Simulation summary

Ta2RhPt6 (space group C2/m, monoclinic) | r2SCAN meta-GGA | Pt–Pt nearest-neighbor distance: 2.67 Å | nearest-neighbour bond length d(Ta–Pt): 2.67 Å | nearest-neighbour bond length d(Ta–Rh): 2.73 Å
BaZr2N3 (space group Immm, orthorhombic) | r2SCAN meta-GGA | bare plasma frequency ω_pl: 3.13 eV | rms electron group velocity at E_F: 4.59 ×10⁵ m/s | ρλ: 24.4 ×10⁻¹⁶ Ω m² | ω_p,min: 2.59 eV | plasma frequency along the direction where it is highest: 3.38 eV | product of bulk resistivity and mean free path (ρ_0λ) along the optimal axis: 20.1 ×10⁻¹⁶ Ω m²
LuY3O6 (space group C2, monoclinic) | r2SCAN meta-GGA | hole effective mass at 4 degrees from the crystallographic c direction: 4.2 mₑ | hole effective mass along the b axis: 4.5 mₑ | hole effective mass at 4° from the normal to the bc plane: 11 mₑ
TaCoP (space group Pnma) | r2SCAN meta-GGA | density of states at the Fermi energy: 0.43 per eV per atom